Simulation summary

## tetragonal Rh4TiZr3 (space group P4/mmm), Ta_Zr (12-fold site), site fraction 1/12
r2SCAN+SOC results
density of states within about 0.4 eV of the Fermi level: 0.889 states/eV per atom

## rhombohedral Ni4SrO8 (space group R-3m)
GGA-PBEsol results
density of states within about 0.4 eV of the Fermi level: 0.645 states/eV per atom
spin polarisation near the Fermi level: 45.56 %
largest spin moment on one atom: 0.990 μB

## TaW2SnS8, sheet
HSE results
density of states within about 0.4 eV of the Fermi level: 0.215 states/eV per atom

## La8SiGe5 (space group I-4), Ga substituting for Ge (site 2 of 2), 1 in 10
HSE results
density of states within about 0.4 eV of the Fermi level: 0.368 states/eV per atom

## tetragonal Ru2LaBaGe2 (space group P4mm), Vac_Ge (q = 0) (site 1 of 2), 24-atom host supercell
r²SCAN results
remark: doubtful: the average over energy may be far from the value at the Fermi level itself, and can even change the other way
density of states within about 0.4 eV of the Fermi level: 0.604 states/eV per atom

## cubic Cu3S2Cl2 (space group I213)
WC results
density of states within about 0.4 eV of the Fermi level: 0.843 states/eV per atom

## rhombohedral Ti8C5 (space group R-3m), Cl_C (site 2 of 3), doped with 20% chlorine
r²SCAN results
density of states within about 0.4 eV of the Fermi level: 0.504 states/eV per atom

## Pt3Al (space group P4/mbm), Si substituting for Pt (site 3 of 3), 1 in 24
OFR2 results
density of states within about 0.4 eV of the Fermi level: 0.412 states/eV per atom

## tetragonal GaRu5Ti4 (space group P4/mmm), Si_Ga, site fraction 1/4
GGA-PBEsol results
density of states within about 0.4 eV of the Fermi level: 0.287 states/eV per atom

## trigonal PtSeTe (space group P3m1), Se_Pt (q = 0) (site 2 of 5), 45-atom host supercell
rVV10 results
density of states within about 0.4 eV of the Fermi level: 0.375 states/eV per atom

## tetragonal Co5Se8 (space group I-4m2)
GGA-PBEsol results
density of states within about 0.4 eV of the Fermi level: 0.668 states/eV per atom

## enargite-type Cu3SbS4
HISS results
density of states within about 0.4 eV of the Fermi level: 0.005 states/eV per atom

## monoclinic BiSc4Se2 (space group P21/m)
v2-sregTM results
density of states within about 0.4 eV of the Fermi level: 0.657 states/eV per atom

## monoclinic Nb16Y2C9 (space group C2/m), pair in the close arrangement
r2SCAN+SOC results
density of states within about 0.4 eV of the Fermi level: 0.507 states/eV per atom

## cubic Ir3V (space group Pm-3m), Sn_V, site fraction 1/8
HSE results
density of states within about 0.4 eV of the Fermi level: 0.342 states/eV per atom

## Au3Cu5Sn8 (space group P-3m1), neutral Sn vacancy (site 4 of 4), 48-atom cell
r2SCAN+SOC results
density of states within about 0.4 eV of the Fermi level: 0.334 states/eV per atom